Simulation summary

According to r2SCAN, TlPrS2 [R-3m] (remark: 4f levels left out) has a calculated VBM–CBM gap of 1.87 eV.